rhombohedral Ba$_6$IrPdAu$_2$ (R3, #146)
functional: r2SCAN
EFG V$_{zz}$ (Pd): -0.45 ×10²¹ V/m²
EFG asymmetry parameter η at the Pd site: 0.00
Pd NQCC (absolute value): 7.25 MHz
highest zero-field quadrupole resonance frequency of the Pd nuclei: 2.18 MHz

orthorhombic HfZnGaAl (Pmmm, #47)
functional: r2SCAN
Zn NQCC (absolute value): 14.6 MHz
highest zero-field quadrupole resonance frequency of the Zn nuclei: 4.22 MHz
EFG V$_{zz}$ (Ga): 8.50 ×10²¹ V/m²
EFG asymmetry parameter η at the Ga site: 0.04
Ga NQCC (absolute value): 35.1 MHz
highest zero-field quadrupole resonance frequency of the Ga nuclei: 17.6 MHz